As measured, unstrained ZrO2 (phase not stated) has a static permittivity of 25 (approximate value). According to DFT-PBEsol, anatase-type ZrO2 (-2.25% uniaxial strain along [001]) has a static dielectric constant ε0 of 16.0.